| Formula | Symmetry | Theory | ΔH_mix relative to BaRuPF (P4/nmm) and BaRuAsF (P4/nmm) [meV/atom] |
|---|---|---|---|
| Ba4Ru4As3PF4 | I4mm | DFT-r2SCAN | -1.816 |